crystal	space group	method	V/N [Å³/atom]
NaCdP (sodium cadmium phosphide)	Pnma, no. 62	optB86b-vdW	21